formula  symmetry  case  measured  theory  remark  result
Al1 As3 Ga2  I-4m2  -1.2% equibiaxial strain in (001)  -  GFN1-xTB (tight binding)  -  lowest zone-center optical phonon frequency (negative if imaginary) 56.80 cm^-1
TaW3S5Te3  P3m1  -2.25% biaxial strain in the (0001) plane, other dimensions held  -  rMS-RPBEl  -  DOS within ~0.4 eV of E_F 0.252 states/eV per atom
ordered Hf0.75Zr0.25S2  R-3m  -  -  optB88-vdW  -  calculated minimum direct energy gap 0.964 eV
ordered Cd0.25Zn0.5Hg0.25Se0.75Te0.25  Cc  -  -  HSE06 hybrid DFT  -  calculated E_gap 1.14 eV
Cs2 O6 Ru1 Sc1  Fm-3m  -  -  DFT (PBEsol)  -  cell volume per atom 13.6 Å3/atom
TaZr2Se4Te2  P3m1  -  -  r²SCAN+D3(BJ)  -  DOS within ~0.2 eV of E_F 0.510 states/eV per atom
ordered Cs0.5K0.5CuC2  P4/mmm  lattice fixed to that of KRbCu2C4  -  r2SCAN meta-GGA  -  photon energy at which the absorption coefficient reaches 10 μm⁻¹ 2.307 eV; optical reflectivity at a wavelength of 589 nm 17.27 %; refractive index n (λ = 589 nm) 2.351; k at 589 nm 0.372; refractive index n (λ = 193 nm) 1.572; k at 193 nm 0.312
ordered Mg1.5Zn0.5GaPN4  P1  -  -  r²SCANh  -  calculated minimum direct energy gap 3.797 eV
Cr8 Ta1  I4/mmm  -  -  TM  doubtful: it includes the strain energy of another functional's geometry  formation energy 0.08 eV atom⁻¹
As2 Mo1  C2/m  +2.4% equibiaxial strain in (001)  unstrained As2 Mo1 (C2/m): band gap 0 eV (a metal, no gap)  HSE06 hybrid DFT  -  calculated E_gap 0.00 eV
2H-ScCuO2  P6_3/mmc  -  ScCuO2 (phase not stated): optical gap 3.3 eV  HSE06 hybrid DFT  -  calculated E_gap 3.72 eV
Al3 B1 Ga1 P5  R3m  -1% equibiaxial strain in (10-10)  -  evGW0@r²SCAN  -  calculated E_gap 2.01 eV